Sc$_2$CuN (R$\bar{3}$m) by r2SCAN => B$_0$ 117 GPa
AlTi$_2$AsO$_8$ (I$\bar{4}$2d), (110) surface by r2SCAN => γ$_{surf}$ 0.92 J/m²